{"compound": "HfO₂(-111) (monoclinic, clean surface)", "system": "recoil ejection of Hf from the surface, PKA: Hf, 6 Hf-O bonds to the surface, depth 0.91 Å below the highest atom, polar angle 25° from the outward normal, random unblocked azimuth, 1.31 nm² cell, 0 K", "method": "r2SCAN molecular dynamics", "remark": "not checked against measurements; may be off, as the trajectory didn't conserve energy well; from the kinematics of one elastic head-on hit from behind, so not a sputtering threshold", "minimum incident He ion energy to reach the recoil threshold [eV]": 328, "minimum incident Ne ion energy to reach the recoil threshold [eV]": 77.1, "minimum incident Ar ion energy to reach the recoil threshold [eV]": 47.1, "minimum incident Kr ion energy to reach the recoil threshold [eV]": 32.4, "minimum incident Xe ion energy to reach the recoil threshold [eV]": 28.8, "electron energy at which the maximum energy transfer T_max equals the threshold recoil energy [keV]": 1100}
{"compound": "pristine tantalum (110) substrate", "system": "surface Ta atom (bonded to H and 10 Ta, and to 2 C of the adsorbate; 0.1 Å above the adsorbate-free surface's top heavy atom) beside reacted ZnEt2 (split into C2H5Zn (on Ta) and C2H5 (on Ta)), 0.81 nm⁻² coverage", "method": "r2SCAN on r2SCAN+rVV10 geometries", "remark": "other products may be lower", "Ta Bader charge (ground state) [e]": 0.31, "Bader atomic charge q(Ta) in the core-hole final state, hole charge counted [e]": -0.41}